4H-carborundum, N<sub>C</sub>–F<sub>C</sub> pair, 4H polytype, charge 0, on the C site with 4 Si at 1.89 Å and the C site with 4 Si at 1.88 to 1.90 Å, atom: Si with 1 F at 1.64 Å, 2 C at 1.83 Å and 3 Si at 2.40 to 2.65 Å, 1.6 Å from the defect
functional: HSE06 ΔSCF on r²SCAN geometries
remark: such values missed their lab check; the frozen core may make Si's shifts 10 to 20% too large
Si 2p XPS chemical shift vs. the equivalent site in the defect-free crystal: 0.26 eV
Si 2p XPS chemical shift vs. the mean of all silicon sites in the defect-free crystal: 0.28 eV

SiO2 on Si0.75Ge0.25(001) strained to Si, Si atom (bonded to 1 O at 1.66 Å, 2 Si at 2.36 to 2.60 Å and 1 Ge at 2.40 Å; 1.4 Å from the defect's centre; 0.8 Å into the Si0.75Ge0.25 from the interface) at an O vacancy (charge 0; 0.3 Å into the Si0.75Ge0.25 from the interface) in a stack
functional: HSE06 ΔSCF
remark: atoms' shifts narrowly missed their lab check; one small model of the interface; the alloy is an ordered stand-in; the frozen core made Si's shifts 12% too large in test molecules
Si 2p CLS vs. the mean BE in the defect-free Si<sub>0.75</sub>Ge<sub>0.25</sub> interior: 1.18 eV

diamond cubic elemental silicon (Fd-3m), S<sub>Si</sub>–In<sub>Si</sub> pair, charge +1, atom: Si with 3 Si at 2.35 to 2.37 Å and 1 S at 2.36 Å, 2.4 Å from the defect
functional: PBEsol ΔSCF on r²SCAN geometries
remark: such values missed their lab check; one k-point can split like atoms by about 0.3 eV; the frozen core may make Si's shifts 10 to 20% too large; less sure, as charge may have moved towards the hole
E<sub>B</sub>(Si 2p) − E<sub>B</sub>(Si 2p, perfect crystal): 1.14 eV

nitrided SiO<sub>2</sub> on the (0001) and (000-1) faces of 4H-SiC, Si atom (bonded to 2 O at 1.61 to 1.66 Å, 1 N at 1.75 Å and 1 Si at 2.45 Å; 1.4 Å from the defect's centre; 1.3 Å into the amorphous SiO2 from the interface at the Si face (0001) of 4H-SiC) at an O vacancy (charge 0; 0.9 Å into the amorphous SiO2 from the interface at the Si face (0001) of 4H-SiC) in a stack
functional: r²SCAN ΔSCF on HSE06 geometries
remark: atoms' shifts narrowly missed their lab check; one small model of the interface; the frozen core made Si's shifts 12% too large in test molecules
change in the same atom's Si 2p binding energy on introducing the defect: -0.80 eV

Si(001)–SiO<sub>2</sub> interface model 3, Si atom (bonded to 1 O at 1.64 Å and 3 Si at 2.33 to 2.35 Å; 2.9 Å from the defect's centre; 2.4 Å into the Si from the interface) at a regular Si-Si bond with added F (charge -1; 0.4 Å into the Si from the interface) in a stack
functional: HSE06 ΔSCF
remark: atoms' shifts narrowly missed their lab check; one small model of the interface; the passivant doesn't stay bonded at the defect; the named bond stays whole, and another breaks; the frozen core made Si's shifts 12% too large in test molecules
ΔBE(Si 2p) vs. the interior mean of defect-free Si: 0.20 eV

a-SiO<sub>2</sub>/a-InGaZnO<sub>4</sub> stack (model 2), Si atom (bonded to 4 O at 1.61 to 1.62 Å; 6.1 Å into the amorphous SiO2 from the interface) in a stack
functional: r²SCAN ΔSCF on HSE06 geometries
remark: atoms' shifts narrowly missed their lab check; one small model of the interface; the frozen core made Si's shifts 12% too large in test molecules
Si 2p BE shift (reference: mean peak position inside the amorphous SiO<sub>2</sub> film): 0.22 eV

α-quartz silicon(IV) oxide (P3<sub>2</sub>21), N<sub>O</sub>, charge -1, atom: Si with 1 N at 1.62 Å and 3 O at 1.65 to 1.66 Å, 1.6 Å from the defect
functional: r²SCAN ΔSCF
remark: such values missed their lab check; the frozen core may make Si's shifts 10 to 20% too large
E<sub>B</sub>(Si 2p) − E<sub>B</sub>(Si 2p, perfect crystal): -2.46 eV
Si 2p BE shift due to initial-state effects, relative to the perfect lattice: -2.21 eV
final-state contribution to the Si 2p core-level shift relative to the perfect crystal: -0.25 eV

Al2O3 on Si(001), Si atom (bonded to 4 Si at 2.35 to 2.36 Å; 8.6 Å into the Si from the interface) in a stack
functional: PBEsol ΔSCF on HSE06 geometries
remark: atoms' shifts narrowly missed their lab check; one small model of the interface; the frozen core made Si's shifts 12% too large in test molecules
Si 2p core-electron binding energy shift (ΔCEBE), with the average inside the silicon set to zero: 0.00 eV
initial-state (IS) term of the Si 2p core-level shift (CLS) with the mean line inside the Si taken as zero: 0.00 eV
core-hole screening contribution to the Si 2p shift with respect to the average line inside the elemental silicon: 0.00 eV